Calculated properties

monoclinic Al₅B₂P₇ (Cm, no. 8), neutral phosphorus vacancy (VP) (next to 2 B), supercell size: 28 atoms by r2SCAN (remark: doubtful: the result may have an error that comes from the set-up or the analysis) → average displacement of first-nearest-neighbor atoms away from the defect site 0.500 Å
TaNbN2 (P-6m2), neutral Ta vacancy, 36-atom cell by PBEsol → average displacement of first-nearest-neighbor atoms away from the defect site 0.111 Å, maximum host-atom displacement Δr_max 0.153 Å
rutile CrO2 (P42/mnm), neutral Cr vacancy, 24-atom cell by PBEsol → average displacement of first-nearest-neighbor atoms away from the defect site 0.173 Å, maximum host-atom displacement Δr_max 0.225 Å
rhombohedral intermetallic CoAl (R-3m, no. 166), neutral aluminum vacancy (VAl), supercell size: 32 atoms by PBEsol → average displacement of first-nearest-neighbor atoms away from the defect site -0.079 Å, maximum host-atom displacement Δr_max 0.139 Å
cubic Ge₂N₄Si (Fd-3m, no. 227), neutral silicon-on-germanium antisite defect (SiGe), supercell size: 28 atoms by r2SCAN → average displacement of first-nearest-neighbor atoms away from the defect site -0.064 Å, maximum host-atom displacement Δr_max 0.073 Å
rhombohedral ordered Mg₀.₅Zn₀.₅O (R-3m, no. 166), neutral oxygen vacancy (VO) (next to 6 Zn), supercell size: 32 atoms by PBE → average displacement of first-nearest-neighbor atoms away from the defect site -0.076 Å, maximum host-atom displacement Δr_max 0.475 Å
rhombohedral ordered LiAg₂Sn₀.₅Ge₀.₅ (R-3m, no. 166), neutral lithium-on-germanium antisite defect (LiGe), supercell size: 32 atoms by PBEsol → average displacement of first-nearest-neighbor atoms away from the defect site -0.015 Å, maximum host-atom displacement Δr_max 0.019 Å
B20 NiSi, neutral nickel vacancy (VNi), supercell size: 32 atoms by PBE → average displacement of first-nearest-neighbor atoms away from the defect site -0.080 Å, maximum host-atom displacement Δr_max 0.148 Å
monoclinic HfO₈Si₃ (C2, no. 5), neutral oxygen vacancy (VO) (site 2 of 4), supercell size: 24 atoms by PBEsol → average displacement of first-nearest-neighbor atoms away from the defect site -0.347 Å, maximum host-atom displacement Δr_max 0.590 Å
cubic ordered Mg₂Sn₀.₅Si₀.₅O₄ (F-43m, no. 216), neutral silicon-on-magnesium antisite defect (SiMg), supercell size: 28 atoms by r2SCAN → average displacement of first-nearest-neighbor atoms away from the defect site -0.038 Å, maximum host-atom displacement Δr_max 0.252 Å
rhombohedral magnesium zinc oxide MgZn₅O₆ (R3, no. 146), neutral zinc vacancy (VZn) (site 1 of 3), supercell size: 24 atoms by PBE → average displacement of first-nearest-neighbor atoms away from the defect site 0.267 Å, maximum host-atom displacement Δr_max 0.279 Å
InGa4As5 (Cm), neutral In-on-Ga antisite (site 2 of 4), 30-atom cell by PBE → average displacement of first-nearest-neighbor atoms away from the defect site 0.121 Å, maximum host-atom displacement Δr_max 0.129 Å
NiCuAl (P3m1), neutral Cu vacancy, 27-atom cell by PBE → average displacement of first-nearest-neighbor atoms away from the defect site -0.010 Å, maximum host-atom displacement Δr_max 0.019 Å
monoclinic ordered In₀.₂₅Ga₀.₅Al₀.₂₅As (Pm, no. 6), neutral gallium-on-aluminum antisite defect (GaAl), supercell size: 32 atoms by PBE → average displacement of first-nearest-neighbor atoms away from the defect site 0.014 Å, maximum host-atom displacement Δr_max 0.017 Å
hexagonal MoS₂Se₂V (P-6m2, no. 187), neutral vanadium vacancy (Vac_V), supercell size: 24 atoms by PBE+D3(BJ) → average displacement of first-nearest-neighbor atoms away from the defect site 0.089 Å, maximum host-atom displacement Δr_max 0.106 Å
GeSb2Se4 (R3m), neutral Ge-on-Se antisite (next to 3 Sb), 28-atom cell by rev-vdW-DF2 → average displacement of first-nearest-neighbor atoms away from the defect site -0.187 Å, maximum host-atom displacement Δr_max 0.234 Å
w-AlN, neutral nitrogen vacancy (VN), -1.5% biaxial strain in the (0001) plane, 36-atom supercell by PBE → average displacement of first-nearest-neighbor atoms away from the defect site -0.021 Å, maximum host-atom displacement Δr_max 0.082 Å
hexagonal iron nickel phosphide FeNiP (P-62m, no. 189), neutral nickel-on-iron antisite defect (NiFe), supercell size: 27 atoms by PBEsol → average displacement of first-nearest-neighbor atoms away from the defect site -0.001 Å, maximum host-atom displacement Δr_max 0.058 Å
trigonal ordered Ga₀.₇₅Al₀.₂₅N (P3m1, no. 156), neutral nitrogen vacancy (VN) (site 2 of 4), +3% biaxial strain in the (0001) plane, 32-atom supercell by PBEsol → average displacement of first-nearest-neighbor atoms away from the defect site -0.050 Å, maximum host-atom displacement Δr_max 0.112 Å
GeSiN2O (Cm), neutral Ge vacancy, 30-atom cell by PBEsol → average displacement of first-nearest-neighbor atoms away from the defect site -0.077 Å, maximum host-atom displacement Δr_max 0.447 Å
rhombohedral ordered CuIn₀.₅Al₀.₅O₂ (R-3m, no. 166), neutral aluminum vacancy (VAl), supercell size: 32 atoms by PBEsol → average displacement of first-nearest-neighbor atoms away from the defect site 0.218 Å, maximum host-atom displacement Δr_max 0.226 Å
monoclinic intermetallic Ni₂Al₅ (C2/m, no. 12), neutral aluminum vacancy (VAl) (next to 8 Al and 5 Ni), supercell size: 28 atoms by PBEsol → average displacement of first-nearest-neighbor atoms away from the defect site -0.048 Å, maximum host-atom displacement Δr_max 0.519 Å
triclinic ordered Hf₀.₂₅Zr₀.₇₅O₂ (P1, no. 1), neutral zirconium vacancy (VZr) (site 3 of 3), supercell size: 36 atoms by PBE → average displacement of first-nearest-neighbor atoms away from the defect site 0.205 Å, maximum host-atom displacement Δr_max 0.620 Å
GaAlO3 (R3), neutral Ga vacancy (6-fold site), 40-atom cell by PBEsol → average displacement of first-nearest-neighbor atoms away from the defect site 0.104 Å, maximum host-atom displacement Δr_max 0.534 Å
cubic ordered In₀.₇₅Ga₀.₂₅P (P-43m, no. 215), neutral gallium vacancy (VGa), supercell size: 32 atoms by PBEsol → average displacement of first-nearest-neighbor atoms away from the defect site -0.208 Å, maximum host-atom displacement Δr_max 0.208 Å
tetragonal potassium tantalum oxide K₃TaO₈ (I-42m, no. 121), neutral potassium vacancy (VK) (4-fold site), supercell size: 24 atoms by r2SCAN → average displacement of first-nearest-neighbor atoms away from the defect site 0.018 Å, maximum host-atom displacement Δr_max 0.105 Å
trigonal Ag₆As₄Na₃P₂Sc₃ (P321, no. 150), neutral arsenic vacancy (VAs) (next to 6 Ag and 3 Na), supercell size: 36 atoms by PBE → average displacement of first-nearest-neighbor atoms away from the defect site -0.096 Å, maximum host-atom displacement Δr_max 0.212 Å
rhombohedral intermetallic PtAgCu₃ (R3m, no. 160), neutral silver-on-platinum antisite defect (AgPt), supercell size: 35 atoms by PBE → average displacement of first-nearest-neighbor atoms away from the defect site 0.017 Å, maximum host-atom displacement Δr_max 0.028 Å
β-CeIr₂Si₂, neutral silicon vacancy (VSi) (4-fold site), supercell size: 30 atoms by LDA → average displacement of first-nearest-neighbor atoms away from the defect site -0.176 Å, maximum host-atom displacement Δr_max 0.186 Å
cubic magnesium oxide MgO (Fm-3m, no. 225), neutral magnesium vacancy (VMg), supercell size: 54 atoms by LDA → average displacement of first-nearest-neighbor atoms away from the defect site 0.107 Å, maximum host-atom displacement Δr_max 0.107 Å
baddeleyite (O₂Zr), neutral zirconium vacancy (VZr), supercell size: 24 atoms by PBEsol → average displacement of first-nearest-neighbor atoms away from the defect site 0.227 Å, maximum host-atom displacement Δr_max 0.861 Å
rhombohedral yttrium scandium indium nitride YSc₂InN₄ (R3m, no. 160), neutral yttrium vacancy (VY), supercell size: 32 atoms by PBE → average displacement of first-nearest-neighbor atoms away from the defect site 0.135 Å, maximum host-atom displacement Δr_max 0.158 Å